DFT results

| Crystal | Space group | Case | Functional | Orientationally averaged κ_ph at room temperature from the BTE with MLIP force constants [W m-1 K-1] | Lattice thermal conductivity (LTC) along the highest-LTC direction, MLFF-based BTE, 300 K [W m-1 K-1] | Boltzmann-transport lattice thermal conductivity κ_l along the poorest-conducting direction at room temperature from a machine-learned force field [W m-1 K-1] | Highest-to-lowest directional ratio of lattice thermal conductivity κ_l at room temperature obtained by solving the BTE with a machine learning potential (MLP) | Direction-averaged LTC in the isotopically pure limit at room temperature (MLP-based phonon BTE) [W m-1 K-1] | Average fractional linewidth Γ/ω at room temperature from the phonon BTE with an ML potential [%] | experimental value |
|---|---|---|---|---|---|---|---|---|---|---|
| magnesium antimonide | P-3m1 | temperature: 300 | Boltzmann equation in PET-MAD, on a structure that the potential relaxed and DFT didn't | 1.34 | 1.48 | 1.28 | 1.16 | 1.36 | 6.4 | thermal conductivity 1.4 W/(m K) (300 K, lattice part, undoped p-type, approximate) |